DFT (LDA) run on YSc2AlN4 in Cccm (remark: doubtful: it includes the strain energy of another functional's geometry) finished: total energy with respect to the I4/mmm-ordered phase = 23.30 meV atom⁻¹